Calculated properties

r2SCAN meta-GGA run on LuSbO₄ (space group C2/m), treated as non-magnetic finished: E_form = -2.55 eV per atom